HgRuF6 (P-1) | r2SCAN | magnetisation: 0.20 T
PdCo₂Ta (P4/mmm) | r2SCAN | magnetisation: 0.20 T | spin polarisation at Fermi level: -83 %